{"formula": "rutile titania", "case": "Br_O center, Br doping level: 12.5%", "xc": "TASK", "cell spin magnetic moment [Bohr magnetons]": 1, "largest local spin magnetic moment μ_spin [Bohr magnetons]": 0.477}
{"formula": "orthorhombic LaAuInGa2", "sg": "Imm2, No. 44", "xc": "N12", "calculated band gap [eV]": 0.00}
{"formula": "monoclinic AgGa2S3I", "sg": "Cm, No. 8", "xc": "HSE", "calculated largest gap near E_F [eV]": 2.097, "calculated highest occupied to lowest unoccupied eigenvalue gap [eV]": 2.097}
{"formula": "monoclinic K2BeO2(010) slab", "sg": "P2_1/c, No. 14", "case": "11.5 Å thick film", "xc": "rev-vdW-DF2", "calculated band gap [eV]": 1.54}
{"formula": "tetragonal AuGeP2(110) slab", "sg": "I-42d, No. 122", "case": "7.8 Å thick film", "xc": "GGA-PBEsol", "electron affinity (EA) [eV]": 4.97}
{"formula": "monoclinic ordered Hf0.25Zr0.75N", "sg": "C2/m, No. 12", "xc": "SevenNet-0 (machine-learned potential)", "incompressibility [GPa]": 265}
{"formula": "orthorhombic Ru3Co2Rh3", "sg": "Pmm2, No. 25", "xc": "GGA-PBEsol", "net spin moment [Bohr magnetons per atom]": 0.25}
{"formula": "orthorhombic SrBiAs", "sg": "Cmcm, No. 63", "xc": "MACE-MPA-0 (machine-learned potential)", "min. optical phonon freq. at Γ (imag. as negative) [cm^-1]": 22.79}
{"formula": "CrRh2Co", "sg": "I4/mmm", "xc": "GGA-PBEsol", "remark": "doubtful", "near-Fermi-level density of states (DOS, window half-width ≈ 0.2 eV) [states/eV per atom]": 1.275, "average band velocity magnitude at E_F [10⁵ m/s]": 3.226, "near-E_F spin polarization [%]": -24.33, "largest local spin magnetic moment μ_spin [Bohr magnetons]": 1.316}
{"formula": "Pd2Ni3", "sg": "R-3m", "case": "(10-11) surface, 6.8 Å film", "xc": "GGA-PBEsol", "near-Fermi-level density of states (DOS, window half-width ≈ 0.2 eV) [states/eV per atom]": 1.726, "near-E_F spin polarization [%]": -60.88, "largest local spin magnetic moment μ_spin [Bohr magnetons]": 0.817}
{"formula": "cubic NaBaHgBi(110) slab", "sg": "F-43m, No. 216", "case": "14.1 Å thick film", "xc": "HSE", "ionization potential (IP) [eV]": 3.56}
{"formula": "cubic VCo3", "sg": "Pm-3m, No. 221", "case": "Au_V center, site fraction 1/8", "xc": "HSE", "near-Fermi-level density of states (DOS, window half-width ≈ 0.4 eV) [states/eV per atom]": 0.394}
{"formula": "tetragonal Ti2RhCo5", "sg": "I4/mmm, No. 139", "case": "neutral Co_Ti center, calculated in a cell of 32 atoms", "xc": "N12", "near-Fermi-level density of states (DOS, window half-width ≈ 0.4 eV) [states/eV per atom]": 1.372, "near-E_F spin polarization [%]": -24.34, "cell spin magnetic moment [Bohr magnetons]": 17.29, "largest local spin magnetic moment μ_spin [Bohr magnetons]": 1.633}
{"formula": "tetragonal MgPt4PdSb", "sg": "P4/mmm, No. 123", "case": "neutral Sb_Pt center, calculated in a cell of 28 atoms", "xc": "HSE", "near-Fermi-level density of states (DOS, window half-width ≈ 0.4 eV) [states/eV per atom]": 0.251}
{"formula": "2H-tin(IV) sulfide", "sg": "P-3m1, No. 164", "case": "neutral H_i center, 27-atom cell, S-rich growth conditions", "xc": "rev-vdW-DF2", "formation energy [eV]": 0.73}
{"formula": "TaNbC2", "sg": "P4/nmm", "xc": "r2SCAN+SOC", "near-Fermi-level density of states (DOS, window half-width ≈ 0.2 eV) [states/eV per atom]": 0.320}
{"formula": "tetragonal Ni4S(001) slab", "sg": "P-42_1c, No. 114", "case": "7.5 Å thick film", "xc": "r²SCAN", "mean nearest-neighbour (NN) spacing [Å]": 2.149, "geometric slab thickness excluding atomic radii [Å]": 6.256, "shortest interatomic distance d_min [Å]": 2.115}
{"formula": "tetragonal Ti2WIn", "sg": "P4/mmm, No. 123", "case": "neutral W_Ti center, 32 atoms per supercell, pure elements as reference", "xc": "GGA-PBEsol", "formation energy [eV]": 0.88}
{"formula": "orthorhombic MgLa3Al", "sg": "Cmcm, No. 63", "xc": "r2SCAN+D3(BJ)+SOC", "ΔH_f [eV per atom]": -0.19}
{"formula": "triclinic Pt7Cu4", "sg": "P-1, No. 2", "xc": "PET-OMAD-S (machine-learned potential)", "atomic volume [Å³ per atom]": 13.8}
{"formula": "Zr2Ti2C3", "sg": "C2/m", "case": "(001) surface, 15.8 Å film", "xc": "r²SCAN", "mean nearest-neighbour (NN) spacing [Å]": 2.148, "geometric slab thickness excluding atomic radii [Å]": 14.11, "shortest interatomic distance d_min [Å]": 2.030}
{"formula": "tetragonal NpPd2Ge2(100) slab", "sg": "I4/mmm, No. 139", "case": "8.2 Å thick film", "xc": "HISS", "workfunction [eV]": 4.06}
{"formula": "B20 PdAl", "case": "As_Al center, site fraction 1/16", "xc": "rVV10", "near-Fermi-level density of states (DOS, window half-width ≈ 0.4 eV) [states/eV per atom]": 0.198}
{"formula": "Sr2P", "sg": "R-3m", "case": "(11-20) surface, 11.1 Å film", "xc": "vdW-DF3-opt1", "workfunction [eV]": 2.79}